Simulation summary

CaPtPdGa5 [Imm2], (010) surface, 11.0 Å film; DFT-r2SCAN; work function: 4.11 eV
Y2NiIn [P4/mmm], (110) surface, 9.6 Å film; DFT-PBEsol; work function: 3.37 eV